First-principles data

When Mg5Zn2Se3Te4 [R3m] is calculated with r2SCAN meta-GGA, the direction-averaged hole mass m<sub>h</sub> (harmonic mean) is 0.430 m0. When Mg<sub>2</sub>SnSiN<sub>4</sub> [#121] (at p = 1.5 GPa) is calculated with optB88-vdW, the effective mass of electrons is 0.25 m0.